Calculated properties

Q: What does r2SCAN+rVV10 give for SnCl4 adsorbed on bare cubic TaN(100), distorted (coverage 0.65 per nm², intact) (remark: this method missed its lab check; partly dissociated, with a bond stretched by over 18%; the thin slab distorts; the surface is metastable, as it has a lower form; at best metastable, as a reacted form is lower in r2SCAN+rVV10)?
A: The adsorption energy, negative when adsorption is favourable is -6.80 eV.